Simulation summary

When the reaction of adsorbed Al(CH<sub>3</sub>)<sub>2</sub> with adsorbed NiCl<sub>2</sub> to form adsorbed Al(CH<sub>3</sub>)<sub>2</sub>Cl and NiCl on Ni(111) is calculated with harmonic transition-state theory on rev-vdW-DF2 (remark: this method missed its lab check on barriers; a bond is so stretched that an adsorbate may be little more than its pieces; a pose with a barely broken bond is lower; only an estimate, as no saddle converged), the lg(k<sub>rev</sub>/s⁻¹) at 300 °C, site-normalised, unit coverages is 11.7. When the reaction CH3* → CH2* + H* on Si-terminated PtSi(011) (axes b < a < c) precovered with 15.8 Si per nm² (1.58 nm² cell) is calculated with harmonic transition-state theory on RPBE//rev-vdW-DF2 (remark: the surface itself rearranges; the layer rearranges into a lower form than its reference; an adsorbed state may be short-lived; the barrier may be too high, as the path starts above the reactants' lowest state; the search may have missed a lower arrangement of the layer), the lg(k<sub>rev</sub>/s⁻¹) at 300 °C, site-normalised, unit coverages is -2.7. We ran harmonic transition-state theory on rev-vdW-DF2 on the reaction Ir(EtCp)(cod)* + H* → Ir(cod)* + EtCpH* on Ir(211) (EtCpH: 1-ethylcyclopentadiene, cod: 1,5-cyclooctadiene) (remark: this method missed its lab check on barriers; the saddle is only one stage's, and another may be higher; the barrier may be far too high, as the path may not begin at the reactant's lowest pose; DFT didn't follow the whole path) and found that its lg(k<sub>rev</sub>/s⁻¹) at 300 °C, site-normalised, unit coverages is -11.4. When the TiSi<sub>2</sub>(131) surface step SiH<sub>2</sub>I<sub>2</sub>(ad) → SiHI<sub>2</sub>(ad) + H(ad) (Strukturbericht C54, Si/Ti-terminated, cell edges a < b < c) is calculated with harmonic transition-state theory on rev-vdW-DF2 (remark: this method missed its lab check on barriers; it probably has a faster way to split), the lg(k<sub>rev</sub>/s⁻¹) at 300 °C, site-normalised, unit coverages is 5.8 and the log10 of the reaction probability per gas-surface collision at 300 °C is 0.0. We ran harmonic transition-state theory on r2SCAN+rVV10//rev-vdW-DF2 on the reaction MoOCl4* → MoCl4* + O* on Mo(110) precovered with 10.7 CO per nm² (1.12 nm² cell) (remark: the same calculation in rev-vdW-DF2 missed its lab check on clean surfaces' barriers; it may split as it lands; a ligand has nearly left the adsorbed molecule; the layer rearranges into a higher form than its reference, and a lower one may exist; only an estimate, as no saddle converged) and found that its lg(k<sub>rev</sub>/s⁻¹) at 300 °C, site-normalised, unit coverages is -2.0. We ran harmonic transition-state theory on RPBE//rev-vdW-DF2 on the SiH<sub>3</sub>SiHSiH<sub>3</sub>* → SiH<sub>3</sub>SiH* + SiH<sub>3</sub>* step on the Ni/Si-terminated NiSi(010) slab (bulk axes ordered b < a < c) (remark: a pose with a barely broken bond is lower; the surface itself rearranges) and found that its lg(k<sub>rev</sub>/s⁻¹) at 300 °C, site-normalised, unit coverages is 6.7. We ran harmonic transition-state theory on RPBE//rev-vdW-DF2 on the dissociation of adsorbed SiH<sub>2</sub>Cl<sub>2</sub> into adsorbed SiH<sub>2</sub>Cl and Cl on the Br-covered, Si-terminated NbSi<sub>2</sub>(10-12) surface (6.5 Br nm⁻²) (surface cell area 1.53 nm²) (remark: the surface itself rearranges; the layer rearranges into a higher form than its reference, and a lower one may exist; only an estimate, as no saddle converged) and found that its lg(k<sub>rev</sub>/s⁻¹) at 300 °C, site-normalised, unit coverages is 6.4 and its log10(s<sub>r</sub>) at 300 °C, with s<sub>r</sub> the reactive sticking coefficient without blocking by the layer is -24.4. When H elimination from adsorbed AlH(CH<sub>3</sub>)<sub>2</sub> to adsorbed Al(CH<sub>3</sub>)<sub>2</sub> on Al-terminated RuAl(100) carrying 2.5 EtCp/nm² (surface cell area 1.61 nm²) is calculated with harmonic transition-state theory on optB88-vdW//rev-vdW-DF2 (remark: the same calculation in rev-vdW-DF2 missed its lab check on clean surfaces' barriers; the layer rearranges into a higher form than its reference, and a lower one may exist; an adsorbed state may be short-lived; the search may have missed a lower arrangement of the layer), the lg(k<sub>rev</sub>/s⁻¹) at 300 °C, site-normalised, unit coverages is 9.2. We ran harmonic transition-state theory on RPBE//rev-vdW-DF2 on the reaction Al(CH3CH(CH2)CH3)2(hfac)* → Al(CH3CH(CH2)CH3)(hfac)* + CH3CH(CH2)CH3* on Al/Cu-terminated θ-CuAl2(101) (hfac: hexafluoroacetylacetonate) (remark: the barrier may be far too high, as the top wasn't joined to the reactant; no saddle, as the path falls straight to the products; further bonds break past the saddle) and found that its lg(k<sub>rev</sub>/s⁻¹) at 300 °C, site-normalised, unit coverages is 2.9 and its log10 of the reaction probability per gas-surface collision at 300 °C is -14.1. When the reaction CN* → C* + N* on Sc/Si-terminated ScSi(010) (axes c < a < b) is calculated with harmonic transition-state theory on optB88-vdW//rev-vdW-DF2 (remark: the same calculation in rev-vdW-DF2 missed its lab check on barriers; a lower minimum than the products' lies just after the saddle), the lg(k<sub>rev</sub>/s⁻¹) at 300 °C, site-normalised, unit coverages is 4.4. When the reaction SiH2SiH2* → 2 SiH2* on Ni-terminated δ-Ni2Si(100) (axes b < a < c) precovered with 13.4 Si per nm² (1.05 nm² cell) is calculated with harmonic transition-state theory on rev-vdW-DF2 (remark: this method missed its lab check on clean surfaces' barriers; the barrier may be too high, as the path starts above the reactants' lowest state; the saddle has no imaginary mode on a rigid slab), the lg(k<sub>rev</sub>/s⁻¹) at 300 °C, site-normalised, unit coverages is 3.8. We ran harmonic transition-state theory on rev-vdW-DF2 on the reaction Al(CH3)3* → Al(CH3)2* + CH3* on Al-terminated Al3Ta(110) precovered with 8.6 CH3O per nm² (1.4 nm² cell) (remark: this method missed its lab check on clean surfaces' barriers; the surface itself rearranges; the layer rearranges into a higher form than its reference, and a lower one may exist; an adsorbed state may be short-lived; the layer has a lower arrangement that the search missed; the saddle has no imaginary mode on a rigid slab; getting through the layer probably has a higher barrier) and found that its lg(k<sub>rev</sub>/s⁻¹) at 300 °C, site-normalised, unit coverages is -5.7.